Calculated properties

When Ti replacing Mg (TiMg) in B1 magnesium monoxide (q = +2) is calculated with HSE06 hybrid DFT, the d(Ti–O) for the 6 closest O atoms is 1.98 angstrom and the longitudinal force constant ΦL(Ti–O) for the 6 O atoms nearest to Ti is 3.2 eV/Å².